First-principles data

Crystal, Symmetry, Case, Method, Remark, Net p spin on the atom (in its PAW sphere) [electrons]
aluminum nitride, -, "scandium-boron pair (Sc(Al)–B(Al)), charge +1, spin 1/2, about Cs symmetry, nucleus: N with 3 Al at 1.89 to 1.93 Å, with the most spin", HSE, -, 0.511
beta-Ga2O3, C2/m, "In on Ga's site next to a vacancy of Ga, charge -1, spin 1, on the Ga site with 4 O at a mean 1.84 Å and the Ga site with 6 O at a mean 2.00 Å, about Cs symmetry, nucleus: O with 2 Ga at 1.97 to 1.98 Å, 7.45 Å from the atom with the most spin", HSE, -, 0.732
sapphire (alumina), -, "aluminum-site calcium, charge 0, spin 1/2, about C1 symmetry, nucleus: O with 4 Al at 1.84 to 1.98 Å, 4.92 Å from the atom with the most spin", HSE, -, 0.018
gallium phosphide, -, "sulfur-oxygen pair (S(P)–O(P)), charge +1, spin 1/2, about Cs symmetry, nucleus: O with 3 Ga at 2.00 to 2.01 Å, part of the defect, 2.84 Å from the atom with the most spin", HSE, this charge is never the stable one, 0.044
boron nitride, F-43m, "magnesium-carbon pair (Mg(B)–C(B)), charge +1, spin 1/2, about Cs symmetry, nucleus: N with 4 B at 1.55 to 1.57 Å, 2.33 Å from the atom with the most spin", HSE, -, 0.057
bixbyite In2O3, Ia-3, "Cr on In's site, charge +2, spin 1/2, on the In site with 6 O at a mean 2.19 Å, about C2 symmetry, nucleus: O with 1 Cr at 1.73 Å and 2 In at 2.38 to 2.49 Å, 1.73 Å from the atom with the most spin, mean of 2 alike", HSE, -, -0.087
beta-silicon nitride, P6_3/m, "silicon-site palladium, charge -3, spin 1/2, about C1 symmetry, nucleus: N with 3 Si at 1.68 to 2.12 Å and 1 Pd at 2.06 Å, 2.06 Å from the atom with the most spin", HSE, -, 0.013
polar orthorhombic hafnium oxide, Pca2_1, "nitrogen-fluorine pair (N(O)–F(O)), charge +1, spin 1/2, on the O site with 3 Hf at a mean 2.10 Å and the O site with 3 Hf at a mean 2.10 Å, about C1 symmetry, nucleus: O with 3 Hf at 2.03 to 2.15 Å, 2.81 Å from the atom with the most spin", HSE, the electron may be partly the host's own, 0.019
cubic yttrium oxide, -, "vacancy-zirconium pair (v(Y)–Zr(Y)), charge -1, spin 1/2, on the Y site with 6 O at a mean 2.28 Å and the Y site with 6 O at a mean 2.28 Å, about C1 symmetry, nucleus: O with 4 Y at 2.26 to 2.32 Å, 2.79 Å from the atom with the most spin", HSE, this charge is never the stable one, 0.037
zircon-type hafnium silicate, -, "yttrium-yttrium pair (Y(Hf)–Y(Hf)), charge 0, spin 1, about C2h symmetry, nucleus: O with 1 Si at 1.68 Å and 2 Y at 2.35 to 2.45 Å, with the most spin, mean of 2 alike", HSE, -, 0.625
wurtzite GaN, P63mc, "Li on Ga's site next to Sn on Ga's site, charge 0, spin 1/2, about C1 symmetry, nucleus: N with 3 Ga at 1.94 to 1.95 Å and 1 Li at 2.34 Å, with the most spin", HSE, -, 0.520
monoclinic zirconia, -, "zirconium-site palladium, charge +1, spin 1/2, about C1 symmetry, nucleus: O with 3 Zr at 2.03 to 2.18 Å, 2.99 Å from the atom with the most spin", HSE, "a lower, rearranged state exists", 0.020
sinoite (disilicon dinitride oxide), -, "silicon-site cobalt, charge -1, spin 2, about C1 symmetry, nucleus: O with 1 Si at 1.59 Å and 1 Co at 1.79 Å, 1.79 Å from the atom with the most spin", HSE, -, 0.150
gallium arsenide, -, "vacancy-beryllium pair (v(As)–Be(Ga)), charge +1, spin 1/2, about Cs symmetry, nucleus: Be with 3 As at 2.20 to 2.21 Å, part of the defect, 4.4 Å from the atom with the most spin", HSE, this charge is never the stable one, 0.004
HfZrO4, Pc, "Al on Zr's site next to W on Hf's site, polar orthorhombic phase, Hf and Zr in alternate (001) planes, charge -1, spin 1, about C1 symmetry, nucleus: O with 1 W at 2.03 Å, 1 Hf at 2.12 Å and 1 Zr at 2.16 Å, 2.03 Å from the atom with the most spin", HSE, -, 0.019
alpha-quartz silica, P3_221, "zirconium-sulfur pair (Zr(Si)–S(O)), charge -1, spin 1/2, about C1 symmetry, nucleus: O with 2 Si at 1.60 to 1.63 Å, 3.64 Å from the atom with the most spin", HSE, -, 0.005